SiH4 adsorbed on fluorinated bixbyite Y2O3(111), with 3.1 bridging F per nm², coverage 0.52 per nm², intact by r²SCAN+rVV10 -> deformation energy of the surface 0.30 eV, deformation energy of the adsorbate 0.97 eV, interaction energy of the deformed adsorbate and surface -1.94 eV, nonlocal dispersion term of the adsorption energy -0.20 eV, zero-point energy change on adsorption 0.08 eV, highest harmonic wavenumber of the adsorbate 2036 cm-1
gaseous TeMe(CF3), name: methyl(trifluoromethyl)tellurium by ωB97M-V//ωB97X-D3(BJ) (remark: not checked against measurements) -> vertical ionization energy 8.76 eV, adiabatic ionization energy 8.62 eV, adiabatic electron affinity 0.44 eV, anion vertical detachment energy 1.66 eV
pair of neutral Sb and W atoms in vacuum, lowest-energy state found, classical scattering from the repulsive branch, as a function of c.m. collision energy by scalar-relativistic LDA (remark: not checked against measurements) -> momentum-transfer cross section (at 100 eV) 5.58 Å², momentum-transfer cross section (at 300 eV) 3.62 Å², momentum-transfer cross section (at 1000 eV) 2.08 Å², momentum-transfer cross section (at 3000 eV) 1.17 Å²
non-crystalline InGaZnO4, In atom (bonded to 6 O; 3.02 Å from the defect) at interstitial H (charge -1; as a hydroxyl; nearest metals Ga at 2.3 Å, Ga at 2.5 Å, Zn at 2.8 Å, In at 2.9 Å and In at 3.0 Å) by LAK on r²SCAN geometries (remark: such values missed their lab check, which had only other elements; a learned potential made the glass; it may ionize in a larger cell; metals trap two of the electrons, and in HSE06 such forms are almost never as stable as charge +1; includes a lasting rearrangement of the glass) -> quadrupole coupling C_Q of ¹¹⁵In -169 MHz
absorbed moisture (a single H2O, molecular or as two -OH groups) in amorphous indium-gallium-zinc oxide with a metal atom ratio of 10:1:1, at a site beside a void where it rests at charge 0 as two hydroxyls, with O bonded to Zn at 2.11 Å, In at 2.16 Å, In at 2.26 Å, and O bonded to Zn at 2.10 Å, In at 2.14 Å, In at 2.39 Å by hybrid DFT (HSE06) (remark: a learned potential made the glass; not checked against measurements, and a related check on crystals missed; one site in one model; includes a lasting rearrangement of the glass) -> energy as two hydroxyls less that as the whole molecule -0.99 eV
clean (001)-oriented monoclinic HfO2 surface, surface Hf atom (bonded to 6 O, and to Cl of the adsorbate; 1.1 Å below the adsorbate-free surface's top heavy atom) beside reacted SiMe3Cl (split into C3H9Si (on O) and Cl (on Hf)), coverage 0.95 × 10¹⁴ cm⁻² by r²SCAN ΔSCF on r²SCAN+rVV10 geometries (remark: its lab check passed, but had no case like this; the surface is metastable, as it has a lower form; other products may be lower; less sure for a transition metal in a compound) -> core-level Hf 4f7/2 binding-energy shift (relative to the substrate's own line) -0.12 eV, initial-state part of the Hf 4f7/2 shift (relative to the substrate's own line) -0.21 eV, final-state (screening) part of the Hf 4f7/2 shift (relative to the substrate's own line) 0.09 eV
gaseous SbI2⁺, singlet, cation of: antimony diiodide by ωB97X-D3(BJ) -> zero-point energy 0.037 eV
reaction AlH2(Cp)* → AlH(Cp)* + H* on Al-terminated Al3Ti(110) by RPBE//rev-vdW-DF2 -> activation barrier from the adsorbed reactant 0.47 eV, energy of the transition state relative to the gas-phase reactant -0.86 eV
non-crystalline In–Ga–Zn oxide with [In]:[Ga]:[Zn] = 1:1:2, O atom (bonded to 1 In, 1 Ga and 2 Zn; 3.59 Å from the defect) at interstitial H (charge -1; as H on metal; nearest metals Zn at 1.7 Å, Ga at 1.7 Å, Zn at 2.9 Å, Zn at 3.0 Å and In at 3.3 Å) by DFT (r2SCAN) (remark: not checked against measurements; a learned potential made the glass; usually not the lowest form at this charge; includes a lasting rearrangement of the glass; without the cell's charged background, about 0.2 eV higher per unit of positive charge; with the core hole its sign may differ) -> initial-state O 1s binding-energy shift (relative to its element's mean in the defect-free film) 0.22 eV, initial-state O 1s binding-energy shift (relative to the same atom without the defect) 0.11 eV
the reaction AlH3* + ScI3* → AlH3I* + ScI2* on Al/Sc-terminated Al3Sc(111) by optB88-vdW//rev-vdW-DF2 (remark: this method puts whole depositions too far uphill; a pose with a barely broken bond is lower) -> reaction energy (each species adsorbed separately) 1.52 eV
bare TiN(100), reaction GaCl3 → GaCl2* + Cl*, 1.16 nm² cell, gas at 10 Pa by transition-state theory on optB88-vdW//r²SCAN+rVV10 (remark: r2SCAN+rVV10 missed its lab check on sticking probabilities; a higher saddle may lie on the way; other bonds change too; the adsorbed molecule has a nearly broken bond; the saddle may be that of another motion) -> Arrhenius activation energy of the reaction from the adsorbed state (250 °C) 0.50 eV, log10 of the rate constant of the reaction from the adsorbed state in s⁻¹ (250 °C) 7.0, log10 of the forward rate per site in s⁻¹, ignoring the reverse reaction (250 °C) 4.2
Au2InGa2 in P63/mmc, relaxed using the r2SCAN functional by LAK -> product ρλ of resistivity and mean free path (constant mean free path, along a) 10.5 ×10⁻¹⁶ Ω m², product ρλ of resistivity and mean free path (constant mean free path, along c) 20.4 ×10⁻¹⁶ Ω m², product ρλ of resistivity and mean free path (constant mean free path, from the conductivity's mean over directions) 12.5 ×10⁻¹⁶ Ω m²
pristine Mo(110), methanesulfonic acid adsorbed, surface cell area 1.12 nm² by transition-state theory on rev-vdW-DF2//r²SCAN+rVV10 (remark: this method missed its lab check on desorption; a lower, reacted state exists) -> Arrhenius activation energy of molecular desorption (250 °C) 0.97 eV, log10 of the rate constant of molecular desorption in s⁻¹ (150 °C) 5.7, log10 of the rate constant of molecular desorption in s⁻¹ (250 °C) 7.9, log10 of the rate constant of molecular desorption in s⁻¹ (350 °C) 9.4, log10 of the rate constant of molecular desorption in s⁻¹ (450 °C) 10.5
gas-phase dissociative electron attachment e⁻ + InMe2Ph → InMePh⁻ + CH3 by B2GP-PLYP-D3(BJ)//ωB97X-D3(BJ) (remark: not checked against measurements) -> thermochemical threshold energy at 0 K 1.14 eV
the gas-phase dissociative ionization e⁻ + IrH2Cl2 → IrH2Cl⁺ + Cl + 2 e⁻ by r²SCAN-D4//ωB97X-D3(BJ) (remark: not checked against measurements) -> thermochemical threshold energy at 0 K 12.64 eV
an isolated pair of neutral Lu and Pt atoms, lowest electronic state found, positive if the Pt end is positive by scalar-relativistic r²SCAN -> dipole moment (1.6 Å apart) -1.45 D, dipole moment (1.8 Å apart) -1.90 D, dipole moment (2 Å apart) -2.55 D